Computed values

Task: estimate the HSE06 on r²SCAN geometries result for a Zn atom (bonded to 3 O; to 4 O without the defect; 2.18 Å from the defect) at an O vacancy (charge 0; the missing O was bonded to 1 In, 1 Ga and 2 Zn; nearest metals In at 1.5 Å, Ga at 1.8 Å, Zn at 2.2 Å, Zn at 2.7 Å and Ga at 3.5 Å) in amorphous InGaZnO4 (cooled at 3 K/ps) (remark: such values missed their lab check; a learned potential made the glass; includes a lasting rearrangement of the glass).
Answer: ⁶⁷Zn quadrupole coupling C_Q (eQV_zz/h) -36.5 MHz